First-principles data

According to the study of a defect (r2SCAN, against HSE06's band edges), interstitial Ni in Cu2CdSnSeS3 (space group Cm) has a defect formation energy (DFE) with E$_F$ at the center of the band gap, under defect-favoring growth conditions of 1.58 eV and a formation energy of the interstitial with the Fermi level at midgap, referenced to the pure element of 1.32 eV. At the G0W0 from r2SCAN, with the vacuum from r2SCAN level, rosiaite-type CaO$_6$Sb$_2$ (0001) shows a G0W0 ionization potential of 7.38 eV and a G0W0 electron affinity of 1.79 eV.